Computed values

Compound; Space group; Method; E_form [eV per atom]
monoclinic GaPt2Se5F; C2/m; r2SCAN+rVV10; -0.81
Sr3VSb3; Pnma; DFT (r2SCAN); -0.95